Calculations on the reaction Si-H* + MoO2Cl2 → Si-MoO2Cl* + HCl on 4H-SiC(0001), with one H on each top Si atom (0.98 nm² cell) with HSE06-D3(BJ)//r2SCAN+rVV10 (remark: r2SCAN+rVV10 missed its lab check on barriers; a lower path may exist; on the hexagonally stacked one of this polytype's two terraces) yield a ΔE‡ (from the adsorbed state) of 2.52 eV and an apparent activation energy relative to the separated reactants of 2.02 eV. Calculations on the reaction GeH2(g) + H* → GeH3* (insertion in a surface bond) at a surface Si atom on H/Si(001)-(2×1) (surface supercell of 2.36 nm²) with r2SCAN+rVV10 (remark: not checked against measurements) yield a transition-state energy relative to the adsorbed state of 0.18 eV, a TS energy vs. separated reactants of -0.85 eV and an activation energy for the back reaction of 1.43 eV. With r2SCAN+rVV10, we obtain for the etch step (*N)2GeF2 + HF(g) + H2O(g) → (*N)GeF3···*NH + H2O(g) (HF adding across the Ge-N back bond, with H2O as the proton's relay; once the site has reacted with 1 HF; Ge in place of the reacting Si atom; the site also has a dative bond to *NH2) on β-Si3N4(0001) with 6.0 NH2 and 6.0 NH per nm² (1.50 nm² cell) (remark: this method missed its lab check on barriers; a lower adsorbed state, with the proton already passed, may exist) an intrinsic activation barrier (referenced to the adsorbed reactants) of 0.66 eV. With r2SCAN+rVV10, we obtain for the reaction CH3* + H* → CH4(g) (recombinative desorption) at the two atoms of one dimer (Ga-CH3 and P-H) on otherwise bare GaP(001)(2×4) mixed-dimer surface (surface supercell of 2.36 nm²) (remark: this method missed its lab check on barriers; a higher saddle may lie on the way; the surface rearranged as it relaxed) a reaction barrier of 1.60 eV and an energy barrier of the reverse surface reaction, from adsorbed products of 1.55 eV. Calculations on the reaction AlMe3 → AlMe2* + Me* (dissociative adsorption) on bare α-Al2O3(0001) (simulation cell of area 1.37 nm²) with r2SCAN+rVV10 (remark: this method missed its lab check on barriers; no saddle was found; the barrier from the intact adsorbed state is unknown; the path is probably at a poor site) yield an activation barrier (from the start of the path) of 0.00 eV. Calculations on the reaction O-Hf(NEtMe)3* → O-Hf(NEtMe)(NMeCHMe)* + HNEtMe (hydrogen transfer between ligands; following O-H* + Hf(NEtMe)4 → O-Hf(NEtMe)3* + HNEtMe; the grafted Hf is bonded to two O of the surface) on hydroxylated HfO2 (monoclinic) (-111), 2.3 terminal + 2.3 bridging OH/nm^2 (surface supercell of 1.31 nm²) with ωB97M-V//r2SCAN+rVV10 (remark: not checked against measurements) yield an E_a from the start of the path of 1.77 eV, an energy barrier of the reverse surface reaction, from adsorbed products of 0.61 eV and a ΔE‡_overall, largest rise from any state to a subsequent one, desorption step included of 2.44 eV. Calculations on the reaction O-H* + Si3H8 → O-SiH2(SiH3)* + SiH4 on amorphous SiO2 with 4.1 OH/nm² (supercell area of 1.45 nm²) with rev-vdW-DF2//r2SCAN+rVV10 (remark: r2SCAN+rVV10 missed its lab check on barriers; one patch of a glass that a learned potential made; the slab has a lower form) yield a ΔE‡ (from the adsorbed state) of 1.81 eV and an apparent activation energy relative to the separated reactants of 1.17 eV. Calculations on the reaction Si2H6(g) → SiH3* + SiH3* (dissociative adsorption; the two halves go to facing atoms of two dimer rows) at whichever two nearby dimer atoms give the lowest path (bare Ge and bare Ge) on clean Ge(001)-2×1, strained by +1.5% in its plane (2.64 nm² cell) with HSE06-D3(BJ)//r2SCAN+rVV10 (remark: r2SCAN+rVV10 missed its lab check on barriers; a lower path may exist) yield a transition-state energy relative to the adsorbed state of 1.05 eV, a TS energy vs. separated reactants of 0.30 eV and a maximum uphill energy along the reaction pathway, from any state to any later one of 1.05 eV.